First-principles data

## a 4-atom Pt cluster on β-Si3N4(10-10) with 4.5 NH2 and 4.5 NH per nm², lowest form found, unreacted with the surface
rev-vdW-DF2 results
remark: the same calculation in r2SCAN+rVV10 missed its lab check; an atom lies within the surface; may include a change of the surface itself; rests on an intact structure that is metastable against reacting with the surface
energy to remove one atom from the cluster as an isolated adatom: 1.60 eV

## hydroxylated m-HfO2(-111) surface (OH coverage: 2.3 nm⁻² terminal, 2.3 nm⁻² bridging), band of the Ru-C stretch of CH bonded to two C and Ru (2 modes per cell) at the reacting site after the step O-H* + Ru(EtCp)(dmpd) → O-Ru(EtCp)* + Hdmpd (dmpd = 2,4-dimethylpentadienyl), lateral cell size 1.3 nm²
rev-vdW-DF2 results
remark: such values missed their lab check in r2SCAN+rVV10; the product may have lower forms
intensity-weighted ⟨ν̃_harm⟩: 421 cm-1